Simulation summary

NaSi2N3 in Cmc21, (110) surface, 14.3 Å film; LDA (remark: doubtful: it includes the strain energy of another functional's geometry); surface energy 1.67 J/m2
CoRhAl4 (11-20) in R-3m, rhombohedral, 8.1-Å-thick slab; PET-OMat-S (machine-learned potential); surface energy 1.37 J/m2
K2Au2GeSe4 in Fddd, (010) surface, 7.0 Å film; PET-MAD-S 1.6 (machine-learned potential); surface energy 0.21 J/m2
Nb4CN2 in I-4m2, (100) surface, 8.8 Å film; PBE (remark: doubtful: it includes the strain energy of another functional's geometry); surface energy 1.67 J/m2